First-principles data

Within DFT (r2SCAN), TaFeCoNi in Pmmm is found to have a Ta 5d partial density of states at the Fermi level per eV per Ta atom of 0.19, a Fe 3d partial density of states at the Fermi level per eV per Fe atom of 0.54, a Co 3d partial density of states at the Fermi level per eV per Co atom of 0.27 and a Ni 3d partial density of states at the Fermi level per eV per Ni atom of 0.18.
Within r²SCAN+U+rVV10 shifted to the HSE06 gap, tetragonal Cs3CoCl5 in I4/mcm is found to have a zero-frequency electronic refractive index of 1.65, an electronic contribution to the dielectric constant of 2.72, a refractive index at a wavelength of 589 nm of 1.67, a static electronic birefringence of 0.001, a Δn at 589 nm of 0.001 and a constringence of 46.
Within r²SCAN+rVV10, triclinic C4H14N16O2 in P-1 is found to have an electron mass 7° off the a-axis of 17 m_e.
Within DFT (r2SCAN), orthorhombic Sc2NiPt2Zn in Ibam is found to have a mean Bader atomic volume of scandium of 10.7 Å³, a mean Bader atomic volume of nickel of 13.3 Å³, a mean Bader atomic volume of platinum of 26.2 Å³ and a mean Bader atomic volume of zinc of 12.9 Å³.
Within hybrid DFT (HSE06), rhombohedral Mg2InTaO6 in R3 is found to have a calculated band gap Eg of 5.52 eV.
Within r²SCAN+rVV10, monoclinic La2In5Bi5 in C2/m is found to have a lightness (L*) of 84, a colour parameter a* of 0.00, a CIELAB b* (+ yellow, − blue) of 1 and a C* of 1.
Within DFT (r2SCAN), tetragonal CrCo2Pt9 in P4/mmm is found to have a minimum Co–Pt interatomic distance of 2.73 Å, a nearest-neighbour Pt–Pt distance of 2.73 Å and a minimum Cr–Pt interatomic distance of 2.74 Å.
rhombohedral ScZrAs2 in R-3m was studied in DFT (r2SCAN), where its ε1 at 633 nm equals 7.0 and its ε″(633 nm) equals 9.2.